compound; space group; method; G-modulus [GPa]; Young modulus [GPa]; Poisson's ratio σ; mass per unit volume [g/cm³]; bulk modulus −V(∂P/∂V) [GPa]; AU
SrBiO3; C2/m, monoclinic; r2SCAN; 49.4; 130; 0.32; 7.33; 120; 0.66